Calculated properties

silver yttrium telluride (AgYTe2) (space group No. 122) by r²SCAN => density 5.053 g/cc, average nearest-neighbor distance 2.862 Å, a-axis lattice constant 6.595 Å, lattice constant c 13.66 Å, average Y-site bond length (4 nearest neighbors) 2.951 Å; vs expt.: AgYTe2 (trigonal, CuScS2 type, P3m1): density 6.6 g/cm³ (X-ray)
SrCo3 (space group R-3m) by r²SCAN => density 5.734 g/cc, average nearest-neighbor distance 2.504 Å, a-axis lattice constant 4.056 Å, lattice constant c 16.13 Å, average Co-site bond length (6 nearest neighbors) 2.370 Å
ordered Cd0.4Mg0.6S0.6Se0.4 (space group No. 44) by r²SCAN => density 3.662 g/cc, average nearest-neighbor distance 2.499 Å, a-axis lattice constant 4.143 Å, lattice constant b 4.158 Å, lattice constant c 29.06 Å, average Mg-site bond length (4 nearest neighbors) 2.493 Å
Ba3La3InO9 (space group R3) by PBEsol => density 6.145 g/cc, average nearest-neighbor distance 2.362 Å, a-axis lattice constant 6.201 Å, lattice constant c 26.47 Å, average In-site bond length (6 nearest neighbors) 2.263 Å
Sn2Si2SbPAs2 (space group C2) by r²SCAN => density 4.932 g/cc, average nearest-neighbor distance 2.434 Å, a-axis lattice constant 10.49 Å, lattice constant b 6.768 Å, lattice constant c 6.995 Å, lattice angle β of the conventional cell 126.1 °
Sc-Pt-Ag compound ScPt6Ag (space group No. 123) by r²SCAN => density 17.48 g/cc, average nearest-neighbor distance 2.801 Å, a-axis lattice constant 3.965 Å, lattice constant c 7.995 Å, average Ag-site bond length (12 nearest neighbors) 2.822 Å
zirconium molybdenum silicide (ZrMoSi) (space group No. 139) by r²SCAN => density 6.936 g/cc, average nearest-neighbor distance 2.696 Å, a-axis lattice constant 3.787 Å, lattice constant c 14.37 Å, average Mo-site bond length (8 nearest neighbors) 2.674 Å
nickel tin antimonide (Ni5SnSb) (space group No. 123) by r²SCAN => density 9.107 g/cc, average nearest-neighbor distance 2.545 Å, a-axis lattice constant 3.724 Å, lattice constant c 7.021 Å, average distance from the Ni site to its first coordination shell 2.598 Å
TiMoFe2As4 (space group Pm) by r²SCAN => density 7.238 g/cc, average nearest-neighbor distance 2.461 Å, a-axis lattice constant 5.870 Å, lattice constant b 3.440 Å, lattice constant c 6.308 Å, lattice angle β of the conventional cell 90.28 °
radium titanium fluoride (RaTiF6) (space group No. 166) by r²SCAN => density 5.336 g/cc, average nearest-neighbor distance 1.999 Å, a-axis lattice constant 7.531 Å, lattice constant c 7.373 Å, average Ti-site bond length (6 nearest neighbors) 1.878 Å
tantalum germanide (TaGe) (space group No. 65) by r²SCAN => density 10.91 g/cc, average nearest-neighbor distance 2.596 Å, a-axis lattice constant 2.915 Å, lattice constant b 5.100 Å, lattice constant c 5.191 Å, average Ta-site bond length (4 nearest neighbors) 2.755 Å
Co-W-Al compound Co2WAl3 (space group No. 115) by r²SCAN => density 7.083 g/cc, average nearest-neighbor distance 2.427 Å, a-axis lattice constant 3.980 Å, lattice constant c 5.662 Å, average Al-site bond length (4 nearest neighbors) 2.460 Å
Y3Se2S2 (space group No. 12) by r²SCAN => density 4.330 g/cc, average nearest-neighbor distance 2.755 Å, a-axis lattice constant 14.86 Å, lattice constant b 4.037 Å, lattice constant c 6.997 Å, lattice angle β of the conventional cell 116.7 °
Nb-V-Pt compound Nb2V3Pt (space group No. 65) by r²SCAN => density 9.809 g/cc, average nearest-neighbor distance 2.667 Å, a-axis lattice constant 4.383 Å, lattice constant b 12.96 Å, lattice constant c 3.180 Å, average distance from the V site to its first coordination shell 2.833 Å
CaSbO3 (space group No. 148) by r2SCAN+D3(BJ) => density 5.013 g/cc, average nearest-neighbor distance 2.143 Å, a-axis lattice constant 5.748 Å, lattice constant c 14.58 Å, average distance from the O site to its first coordination shell 2.099 Å
ordered Hg0.75Zn0.25Se0.75Te0.25 (space group No. 6) by r²SCAN => density 7.335 g/cc, average nearest-neighbor distance 2.589 Å, a-axis lattice constant 7.129 Å, lattice constant b 4.358 Å, lattice constant c 7.517 Å, lattice angle β of the conventional cell 90.34 °
Au-Bi compound Au3Bi (space group No. 139) by r²SCAN => density 16.26 g/cc, average nearest-neighbor distance 3.062 Å, a-axis lattice constant 4.330 Å, lattice constant c 8.715 Å, average Au-site bond length (12 nearest neighbors) 3.068 Å
niobium tungsten selenide (Nb2WSe6) (space group No. 12) by r2SCAN+D3(BJ) => density 7.144 g/cc, average nearest-neighbor distance 2.538 Å, a-axis lattice constant 16.30 Å, lattice constant b 3.437 Å, lattice constant c 7.496 Å, lattice angle β of the conventional cell 111.0 °
cesium potassium hafnium selenide (Cs2K2HfSe4) (space group No. 21) by r²SCAN => density 3.145 g/cc, average nearest-neighbor distance 2.928 Å, a-axis lattice constant 7.579 Å, lattice constant b 14.89 Å, lattice constant c 7.843 Å, average K-site bond length (4 nearest neighbors) 3.205 Å
Ru-Co-Pd-Ni compound RuCo2PdNi4 (space group No. 47) by PBEsol => density 10.25 g/cc, average nearest-neighbor distance 2.487 Å, a-axis lattice constant 3.538 Å, lattice constant b 3.625 Å, lattice constant c 7.074 Å, average Ru-site bond length (12 nearest neighbors) 2.503 Å
tantalum tungsten germanide (Ta2WGe2) (space group No. 127) by r²SCAN => density 14.30 g/cc, average nearest-neighbor distance 2.595 Å, a-axis lattice constant 6.685 Å, lattice constant c 3.591 Å, average Ta-site bond length (6 nearest neighbors) 2.668 Å
rhombohedral double perovskite Ba2BiTaO6 by PBEsol => density 8.126 g/cc, average nearest-neighbor distance 2.165 Å, a-axis lattice constant 6.075 Å, lattice constant c 14.59 Å, shortest Bi–X distance (X any atom) 2.337 Å
cubic NaTaO3 (space group Pm-3m) by PBEsol => density 6.791 g/cc, average nearest-neighbor distance 2.138 Å, a-axis lattice constant 3.949 Å, shortest Ta–X distance (X any atom) 1.975 Å; vs expt.: a = 3.888 Å (cubic perovskite type); NaTaO3 (perovskite type, Pnma): density 7.119 g/cm³ (X-ray cell volume)
Nb-Al-Au compound Nb6AlAu (space group No. 200) by r²SCAN => density 9.224 g/cc, average nearest-neighbor distance 2.671 Å, a-axis lattice constant 5.201 Å, average Au-site bond length (12 nearest neighbors) 2.909 Å